{"formula": "Hg2MgTe3", "sg": "P3m1", "case": "Se atom occupying a Te lattice site (SeTe) (site 3 of 6), 1 in 18", "xc": "PBEsol", "theoretical electronic gap between occupied and empty levels [eV]": 0.000}
{"formula": "Nb4AsP3", "sg": "Pm", "case": "neutral Nb vacancy (VNb) (site 6 of 8), 32-atom cell", "xc": "LDA", "theoretical electronic gap between occupied and empty levels [eV]": 0.000}
{"formula": "Be4NaAs3", "sg": "P4/mmm", "xc": "AM05", "theoretical electronic gap between occupied and empty levels [eV]": 0.122}
{"formula": "stannite Cu2HgGeS4", "sg": "I-42m", "case": "V substituting for Ge, 1 in 4", "xc": "r2SCAN", "theoretical electronic gap between occupied and empty levels [eV]": 0.040}
{"formula": "ZnHg2CdTe4", "sg": "P-4m2", "case": "In atom occupying a Cd lattice site (InCd), 1 in 4", "xc": "LDA", "theoretical electronic gap between occupied and empty levels [eV]": 0.000}
{"formula": "wurtzite-stannite ZnCu2GeS4", "sg": "Pmn21", "case": "Ir atom occupying a Zn lattice site (IrZn), 1 in 4", "xc": "vdW-DF-cx", "theoretical electronic gap between occupied and empty levels [eV]": 0.000}
{"formula": "AlIn7As3Sb5", "sg": "P3m1", "case": "neutral Sb self-interstitial (Sb_{i}), 48-atom cell", "xc": "HSE06", "theoretical electronic gap between occupied and empty levels [eV]": 0.000}
{"formula": "K2H2VOF5", "sg": "C2/c", "case": "Pb substituting for V, 1 in 4", "xc": "HSE12s", "theoretical electronic gap between occupied and empty levels [eV]": 2.591, "total spin magnetic moment of the cell [μ_B]": 5, "highest spin magnetic moment among all atomic sites [μ_B]": 1.650}
{"formula": "Hg5ZnS3Se3", "sg": "P3m1", "case": "Sb substituting for Se (site 1 of 3), 1 in 9", "xc": "HSE06", "theoretical electronic gap between occupied and empty levels [eV]": 0.000}
{"formula": "AlFe2Mn", "sg": "I4/mmm", "case": "Cr atom occupying a Fe lattice site (CrFe), 1 in 16", "xc": "r2SCAN", "remark": "doubtful: the moment doesn't fit the electron count, so bands are partly filled on this k-mesh", "theoretical electronic gap between occupied and empty levels [eV]": 0.000}
{"formula": "Cd5Rb2As4", "sg": "Cmcm", "xc": "vdW-DF2", "theoretical electronic gap between occupied and empty levels [eV]": 0.000}
{"formula": "InSiTe3", "sg": "P-31m", "case": "Sr atom occupying an In lattice site (SrIn), 25% Sr", "xc": "rVV10", "theoretical electronic gap between occupied and empty levels [eV]": 0.000}
{"formula": "In6P3AsSb2", "sg": "Pm", "case": "neutral As antisite on the In site (AsIn) (site 4 of 6), 24-atom cell", "xc": "GAM", "theoretical electronic gap between occupied and empty levels [eV]": 0.000}
{"formula": "In2PAs", "sg": "P3m1", "case": "neutral P vacancy (VP) (site 3 of 4), 48-atom cell", "xc": "HSE06", "theoretical electronic gap between occupied and empty levels [eV]": 0.000, "highest spin magnetic moment among all atomic sites [μ_B]": 0.110}
{"formula": "TaAs2", "sg": "C2/m", "case": "Zr atom occupying a Ta lattice site (ZrTa), 6.25% Zr", "xc": "HSE06", "theoretical electronic gap between occupied and empty levels [eV]": 0.000}
{"formula": "CdCu2O4", "sg": "I41/a", "case": "Se atom occupying an O lattice site (SeO), 6.25% Se", "xc": "PBEsol+D3(BJ)", "theoretical electronic gap between occupied and empty levels [eV]": 0.061}